Simulation summary

According to r2SCAN, ordered Sc2SbTe0.5Se0.5 (space group P2/m, no. 10) (remark: metallic, and in good metals electrons carry most of the heat) has a bulk/shear modulus ratio of 1.64, a longitudinal sound velocity vL of 4.89 km/s, a transverse wave speed cT of 2.83 km/s, a Debye velocity of 3.14 km/s, a Debye temperature of 324 K and a minimum lattice thermal conductivity of 0.70 W/(m K).
At the r2SCAN+rVV10 level, C15H20Cl2SiZr (space group P-1) shows an electron effective mass m* of 24.00 m₀.
According to r2SCAN + spin-orbit coupling, BaMgHgCl6 (barium magnesium mercury chloride) (space group P312, no. 149) has a r2SCAN band gap with spin-orbit coupling of 3.36 eV.
At the r2SCAN level, intermetallic La3Ag2In (space group P-3m1, no. 164) shows a volume of 29 Å3/atom.
According to r2SCAN, Sr3Rh2O7 (strontium rhodium oxide) (space group I4/mmm, no. 139) has a mean Rh spin magnetic moment including the spin polarization it induces of 1.08 μ_B.
According to r2SCAN, intermetallic BaAg6In12 (space group R-3m, no. 166) has a volume of 25 Å3/atom.
At the r2SCAN+rVV10 level, Eu3HgO (europium mercury oxide) (space group Pm-3m, no. 221) shows a Bader partial charge averaged over Eu sites of 1.13 e, a Bader partial charge averaged over Hg sites of -1.92 e and a Bader partial charge averaged over O sites of -1.48 e.
At the r2SCAN level, Sc2Rh4InGa (space group P4/mmm) shows an unscreened Drude ħω_p of 3.02 eV, a lowest-energy plasmon of 13.61 eV, a localized surface plasmon resonance quality factor −ε1/ε2 at 633 nm of 0.16, a solar absorptivity of the opaque material of 46 %, a luminous transmittance of a 10 nm thick film of 35 % and a width of the hyperbolic frequency range of 0.00 eV.
At the r2SCAN level, Sr2MgIr4Ge3 (strontium magnesium iridium germanide) (space group P-4m2, no. 115) shows a Drude plasma frequency of 3.57 eV, an RMS Fermi velocity of 5.18 ×10⁵ m/s, a ρ0 × λ of 20.3 ×10⁻¹⁶ Ω m², a minimum plasma frequency of 3.40 eV, a maximum plasma frequency of 3.65 eV and a ρλ product along the best axis of 19.0 ×10⁻¹⁶ Ω m².
According to r2SCAN, intermetallic YMgPtCu (space group F-43m, no. 216) has an optical reflectivity R at 450 nm of 31 %, an optical reflectivity R at 550 nm of 54 %, an optical reflectivity R at 633 nm of 68 % and an optical reflectivity R at 650 nm of 70 %.
At the r2SCAN+rVV10 shifted to the HSE06 gap level, CuPdBr4 (copper palladium bromide) (space group C2/m, no. 12) shows a n(589 nm) at 14° from c of 2.19, a 589 nm refractive index along an indicatrix axis inclined at 14° to a of 2.87 and a RI at 589 nm (along b) of 3.67.
According to r2SCAN, Sr2Rh2Sn (space group C2/c) has a stiffness matrix element C46 of 3.8 GPa.
At the r2SCAN level, CsLaCu2P2 (cesium lanthanum copper phosphide) (space group P-3m1, no. 164) shows a Cu–P nearest-neighbor distance of 2.37 Å, a La–P nearest-neighbor distance of 3.06 Å and a Cs–Cu nearest-neighbor distance of 3.65 Å.
At the r2SCAN + spin-orbit coupling level, Ba2La4CuPtO10 (space group Cmmm, no. 65) shows an orbital magnetic moment of copper with spins along the b axis of 0.020 μ_B and an orbital magnetic moment of copper with spins along c of 0.021 μ_B.
At the r2SCAN level, intermetallic Co2NiZn (space group P4mm, no. 99) shows a perceptual lightness L* of 85, a CIE 1976 a* coordinate of 0.00, a b* coordinate in CIELAB colour space of 5 and a C* value in CIELAB color space of 5.
According to r2SCAN, MgIrAs (magnesium iridium arsenide) (space group P-62m, no. 189) has a perceptual lightness L* of 73, a CIE 1976 a* coordinate of 2, a b* coordinate in CIELAB colour space of 12 and a C* value in CIELAB color space of 12.
At the r2SCAN level, intermetallic Pt2Ag3Zn4 (space group C2/m, no. 12) shows a Pt 5d orbital occupancy per atom of 9.4, a barycentre of the filled part of the Pt 5d band referenced to the Fermi energy of -3.27 eV, an Ag 4d orbital occupancy per atom of 9.9, a barycentre of the filled part of the Ag 4d band referenced to the Fermi energy of -5.30 eV, a Zn 3d orbital occupancy per atom of 10 and a barycentre of the filled part of the Zn 3d band referenced to the Fermi energy of -7.67 eV.
At the r2SCAN level, Rh5Ga2As (rhodium gallium arsenide) (space group Pbam, no. 55) (remark: metallic, and in good metals electrons carry most of the heat) shows a bulk/shear modulus ratio of 2.73, a longitudinal sound velocity vL of 5.28 km/s, a transverse wave speed cT of 2.62 km/s, a Debye velocity of 2.94 km/s, a Debye temperature of 364 K and a minimum lattice thermal conductivity of 1.0 W/(m K).
At the r2SCAN level, RbTa(PO4)2 (space group P-3, no. 147) shows an effective mass of holes in the a–b plane of 6.9 m₀ and a hole mass parallel to the c-axis of 3.5 m₀.
At the HSE06 level, CaCN2 (space group P2_1/c, no. 14) shows a theoretical energy band gap of 5.4 eV.
According to r2SCAN+U, MnIn3O6 (manganese indium oxide) (space group R-3, no. 148) has a main component Vzz of the EFG tensor at In of 6.92 ×10²¹ V/m², an electric field gradient asymmetry η at the indium nucleus of 0.86, a magnitude of CQ(In) of 129 MHz and a highest In NQR frequency of 20.2 MHz.
According to r2SCAN+rVV10, Sr2IrN (strontium iridium nitride) (space group P4/mmm, no. 123) has a density of states at the Fermi level with spin-orbit coupling of 0.53 per eV per atom.
At the r2SCAN level, SrMgAu (space group P-62m) shows a PDOS(EF) of strontium 4d orbitals per eV per atom of Sr of 0.86 and a PDOS(EF) of gold 5d orbitals per eV per atom of Au of 0.049.
At the r2SCAN+rVV10 level, Tl4Br3F2 (space group C2/m) shows a density of states at the Fermi level with spin-orbit coupling of 0.43 per eV per atom.